Task: estimate the r2SCAN result for the point defect S_Se (site 5 of 7) in Y4ScSe7 in Cm, no. 8 (1 in 21).
Answer: substitutional energy -0.36 eV

Q: What does TM give for HfMoNb in P4/nmm, no. 129?
A: The calculated band gap is 0.00 eV.

Task: estimate the LDA result for the NbVRu2(110) surface in P4/mmm, no. 123 (6.2 Å film).
Answer: DOS near E_F (about ±0.2 eV) 1.030 states/eV per atom

Task: estimate the rMS-RPBEl result for a sheet of OsO2Cl2 in I4/mmm (1 layer) (remark: doubtful).
Answer: DOS near E_F (about ±0.2 eV) 0.992 states/eV per atom and largest single-site spin moment (m_max) 0.016 Bohr magnetons

Task: estimate the r2SCAN result for the point defect Ir_Ta in Ba2LaTaO6 in R-3, no. 148 (1 in 4).
Answer: lattice parameter a 6.138 Å, cell length c 14.78 Å, average bond length at the dopant site (6 nearest neighbors) 1.974 Å and atomic volume change ΔΩ/Ω_0 -0.749 %

Task: estimate the r2SCAN result for La2Pt3Sn in P63/mmc, no. 194.
Answer: DOS near E_F (about ±0.4 eV) 0.651 states/eV per atom

Task: estimate the HSE06 result for the Al6P5Sb(100) surface in C2, no. 5 (17.7 Å film).
Answer: E_vac − E_VBM 5.75 eV

Task: estimate the PBEsol+DMFT result for RhAsTe in P213, no. 198.
Answer: calculated band gap 0.66 eV